Calculated properties

With r2SCAN, we obtain for In on Hf's site next to Sr on Hf's site in monoclinic HfO2 (space group P21/c) (remark: the host may rearrange around In_Hf–Sr_Hf(-1)) a metastable (1-/2-) double acceptor level above the valence band of 0.72 eV.